First-principles data

Sc2Ir5SiB2 (P4/mbm), (201) surface by r²SCAN -> surface energy per unit area 2.06 J m⁻²
Ba₃Ga₂N₄ (Pnna, no. 52) by HSE06 -> net magnetic moment μ 0.00 μB/atom
BaAl₂Se₄ (Cccm, no. 66), gap: HSE06, wavelength: 589, thickness: 500 by r²SCAN with independent particles and HSE06's gap, where absorption reaches 1 per μm (remark: by direct transitions alone, 0.33 eV above the indirect gap) -> E(α = 1 μm⁻¹) 4.37 eV
wurtz-stannite Cu₂HgSiS₄, nickel incorporated on the copper sublattice (Ni_{Cu}) by the study of a defect (r²SCAN, along one configuration coordinate) -> acceptor-related photoluminescence bandwidth (room temperature) 0.19 eV
Sr₇NiTi₆Ir₂O₂₄ (P1, no. 1) by HSE06 -> computed band-gap energy 1.47 eV
FeZrSbO₆ (P312, no. 149) by HSE06 -> net magnetic moment μ 0.00 μB/atom
FePt₄ (I4/m, no. 87), neutral iron monovacancy (V_{Fe}), at the Fe-rich extreme by r²SCAN -> formation energy E_f 1.86 eV
NaHf₃N₄ (P6₃/mmc, no. 194) by PBEsol -> density ρ 10.46 g/cm3, energy relative to the most stable decomposition products 25 meV atom⁻¹, electronic density of states at the Fermi level N(E_F) 0.16 per eV per atom